Computed values

DFT-HSE06 run on ZrTa5Mo6 in C2/m, neutral Ta vacancy (site 3 of 3), 24-atom cell finished: density of states within about 0.4 eV of the Fermi level = 0.812 states/eV per atom
r2SCAN+D4 run on Ga5In3S3Se5 in P3m1, trigonal, neutral V_Se (site 1 of 5), 64 atoms per supercell, pure elements as reference finished: defect formation energy = 3.33 eV
DFT-r2SCAN run on HfNb5C4 in C2/m, (100) surface, 6.6 Å film finished: surface energy = 2.28 J/m2
DFT-PBEsol run on CaHOAt in C2/m finished: mean electron mass = 0.23 m_e
r2SCAN-L run on Co9B2CSn3 in P-3m1 (remark: doubtful: it includes the strain energy of another functional's geometry) finished: energy of formation = 0.00 eV/atom
MACE-MPA-0 (machine-learned potential) run on CLa5S4 in I4/m, tetragonal, (110) surface plane, film 19.3 angstroms in thickness finished: surface energy = 0.70 J/m2
OFR2 run on IrMgO6Zn2 in R3, rhombohedral, neutral Li_i, periodic cell with 40 atoms finished: density of states within about 0.4 eV of the Fermi level = 0.538 states/eV per atom
DFT-HSE06 run on V18CuNi2P3 in P3 finished: computed band gap = 0.00 eV
MS-B86bl run on pseudobrookite magnesium dititanate, Ir_Mg, substitution level 1/6 (remark: doubtful: it includes the strain energy of another functional's geometry) finished: substitution energy = 8.37 eV
DFT-HSE06 run on Al4Ba2GeSi3 in C222, orthorhombic finished: density of states within about 0.4 eV of the Fermi level = 0.265 states/eV per atom
r2SCAN+D3(BJ) run on InSb2Se in R3m, rhombohedral finished: density of states within about 0.2 eV of the Fermi level = 0.380 states/eV per atom, mean Fermi velocity = 5.993 10⁵ m/s
rVV10 run on AlGa2InSe4 in P3m1, trigonal, neutral Al_Se (site 3 of 8), periodic cell with 48 atoms (remark: doubtful: the moment doesn't fit the electron count, so bands are partly filled on this k-mesh) finished: net spin moment of the cell = 0.750 μB, largest spin moment on one atom = 0.112 μB
DFT-r2SCAN run on CsKSb3 in Fmmm, neutral Sb vacancy (8-fold site), 30-atom cell, from the pure elements finished: defect formation energy = 1.29 eV
PBEsol+DMFT run on MgNiO3 in Pnma, (001) surface, 4.9 Å film finished: largest lasting moment of a d shell in the paramagnet = 0.000 μB, largest instantaneous moment of a d shell = 1.257 μB
DFT-HSE06 run on Mg2Ir2Si in P4/mbm, (100) surface, 9.1 Å film finished: work function = 4.00 eV
HSEsol run on SrCuSn2 in Cmcm, (001) surface, 6.8 Å film (remark: doubtful) finished: density of states within about 0.2 eV of the Fermi level = 0.469 states/eV per atom
vdW-DF-cx run on Hf5N4 in R-3m, rhombohedral finished: density of states within about 0.4 eV of the Fermi level = 0.422 states/eV per atom
DFT-HSE06 run on As8B2Ga3In3 in Pm, monoclinic, Si_In (site 1 of 3), substitution level 1/6 (remark: doubtful) finished: net spin moment of the cell = 0.000 μB, largest spin moment on one atom = 0.000 μB
r2SCAN+SOC run on C6Nb2Ta3V in C2/m, monoclinic finished: density of states within about 0.4 eV of the Fermi level = 0.396 states/eV per atom
DFT-PBEsol run on GaNi2Pt in I-4m2, tetragonal finished: elastic constant C13 = 196.4 GPa, elastic constant C33 = 276.2 GPa, elastic constant C44 = 91.63 GPa, Poisson's ratio (Hill average) = 0.360, longitudinal speed of sound in a polycrystal = 4.911 km/s, transverse speed of sound in a polycrystal = 2.295 km/s
DFT-PBEsol run on LaZrPd2Sb2 in P-3m1 finished: lowest optical phonon at the zone centre (negative if imaginary) = 52.65 cm⁻¹
DFT-PBEsol run on OPdSc3 in Cmcm, orthorhombic (remark: without LO-TO splitting) finished: top optical phonon = 383 cm-1
DFT-r2SCAN run on Ga2Mg in I4/mmm, tetragonal, (110) surface plane, film 4.3 angstroms in thickness finished: work function = 4.14 eV
DFT-r2SCAN run on Cd4SeTe6Zn3 in R3m, rhombohedral, Bi_Te (site 3 of 6), substitution level 1/18 finished: substitution energy = 2.07 eV